Computed values

1. rhombohedral NbKO3 in No. 160, yttrium on the niobium site, 1 in 7: r²SCAN+D3(BJ)-ATM substitutional energy 3.22 eV
2. Hg2SSe in I-42d, As substituting for Se, 1 in 10: HSE06 hybrid DFT substitutional energy 1.56 eV
3. C40 MoSi2, copper on the molybdenum site, 1 in 9: BEEF-vdW substitutional energy 3.40 eV
4. monoclinic TiBaS4 in No. 15, niobium on the titanium site, 1 in 8: DFT (PBEsol) substitutional energy 1.38 eV
5. rock-salt CdS in Fm-3m, Fe substituting for Cd, 1 in 27: r²SCAN+rVV10 (remark: doubtful: it includes the strain energy of another functional's geometry) substitutional energy 1.11 eV
6. hexagonal GaZnBa in No. 187, lithium on the gallium site, 1 in 8: r2SCAN meta-GGA substitutional energy 0.79 eV
7. trigonal Al5InP3Sb3 in No. 156, zinc on the indium site, 1 in 4: DFT-LDA (remark: doubtful: it includes the strain energy of another functional's geometry) substitutional energy -0.49 eV
8. rhombohedral Ir4Zr3 in No. 148, palladium on the iridium site (14-fold site), 1 in 16: BEEF-vdW substitutional energy -0.28 eV
9. trigonal Zr3SSe3Te2 in No. 156, antimony on the tellurium site (site 1 of 2), 1 in 8: MS-PBEl (remark: doubtful: it includes the strain energy of another functional's geometry) substitutional energy 1.41 eV
10. InAg2MgF7 weberite, thallium on the indium site, 1 in 4: HSE06 hybrid DFT (remark: doubtful: it includes the strain energy of another functional's geometry) substitutional energy 3.21 eV
11. MgScAu2Si2 in Amm2, Sn substituting for Si, 1 in 8: DFT (PBEsol) substitutional energy 0.62 eV
12. IrSn2 in Fm-3m, Pd substituting for Sn, 1 in 16: PET-OMAD-S (machine-learned potential) substitutional energy 0.65 eV
13. Nb4AlSiC2 in P-6m2, As substituting for Si, 1 in 4: r2SCAN meta-GGA substitutional energy -0.32 eV
14. tetragonal In6ScY in No. 123, lead on the indium site (next to 8 In and 4 Y), 1 in 24: MS-B86bl (remark: doubtful: it includes the strain energy of another functional's geometry) substitutional energy 0.22 eV
15. stannite HgCu2SiTe4, ruthenium on the mercury site, 1 in 4: SevenNet-l3i5+D3(BJ) (machine-learned potential) substitutional energy 1.08 eV
16. tetragonal AlCo2Mn in No. 123, cadmium on the aluminum site, 1 in 8: SevenNet-l3i5 (machine-learned potential) substitutional energy 2.19 eV
17. gamma-AlTi in No. 123, cadmium on the aluminum site, 1 in 16: r2SCAN meta-GGA (remark: doubtful) substitutional energy 1.06 eV
18. orthorhombic Al3Ni2Pt in No. 47, indium on the aluminum site (next to 6 Al, 6 Ni and 2 Pt), 1 in 12: HSE06 hybrid DFT substitutional energy 1.33 eV
19. tetragonal GaAuBa4 in No. 123, yttrium on the barium site (next to 5 Ba and 4 Ga), 1 in 16: HSE06 hybrid DFT substitutional energy 0.06 eV
20. monoclinic Pt3Hf2Se5Te5 in No. 8, arsenic on the selenium site (site 1 of 5), 1 in 10: TM (remark: doubtful: it includes the strain energy of another functional's geometry) substitutional energy 0.06 eV
21. CaFeCoC2 in I-4m2, Zr substituting for Ca, 1 in 5: MACE-MPA-0 (machine-learned potential) substitutional energy 0.09 eV
22. B1 TaC, zirconium on the tantalum site, 1 in 27: HSE06 hybrid DFT (remark: doubtful: the cell isn't fully relaxed) substitutional energy -0.74 eV
23. Hf2ZrN2 in R3m, O substituting for N (site 1 of 2), 1 in 14: r²SCAN+D3(BJ)-ATM (remark: doubtful: it includes the strain energy of another functional's geometry) substitutional energy -1.51 eV
24. tetragonal Ag5MgCa4 in No. 123, indium on the magnesium site, 1 in 4: BEEF-vdW (remark: doubtful: it includes the strain energy of another functional's geometry) substitutional energy 0.16 eV